As2 H2 O10 Pb1 Ru2 (C2/m) | revPBE (remark: not the ground state) | largest atomic spin magnetic moment: 0.609 μ_B